- Cr2N (space group Pbcn): DFT (PBEsol) calculated band gap 0.00 eV; vs lab value: Cr2N (P-31m): band gap = 0 eV (metallic, no gap)
- Sc₄Se (space group Cmce): SevenNet-0 (machine-learned potential) formation energy -0.62 eV/atom
- MoCr₃Al₂C₂ (space group P3m1): HSE06 hybrid DFT bulk modulus 219 GPa
- VRuNiSi₃ (space group R3m): DFT (PBEsol) density of states within about 0.2 eV of the Fermi level 0.567 states/eV per atom
- CrMo2Si2C5 (space group P3m1): r2SCAN meta-GGA calculated band gap 0.00 eV
- UCo₂ (space group Fd3̄m): MACE-MPA-0 (machine-learned potential) (remark: without LO-TO splitting) highest zone-center phonon frequency 302 cm-1
- Mg2HgZnSe4 (space group R3m): DFT (PBEsol) formation energy -0.80 eV/atom
- NaPbHfNbO6 (space group F-43m): r2SCAN meta-GGA formation energy -2.80 eV/atom
- Mg₂TaN₃ (space group C2/c), uniaxially strained by -1.5% along [010]: HSE06 hybrid DFT lattice constant a 9.477 Å, lattice constant b 6.060 Å, lattice constant c 5.696 Å, density 6.189 g/cm³, mean distance to the nearest neighbour 2.001 Å, shortest distance from N to its first shell of neighbours 1.908 Å
- BaAg₂SiSe₂Te₂ (space group Fmm2), uniaxially strained by +3% along [001]: DFT (PBEsol) calculated smallest direct gap 0.470 eV
- ordered Cu₂SiTe₀.₅Se₂.₅ (space group Cm): HSE06 hybrid DFT calculated band gap 0.84 eV
- Co₄ZnSi₃ (space group R3), -0.8% biaxial strain parallel to (0001): DFT (PBEsol) net magnetic moment 0.18 μB/atom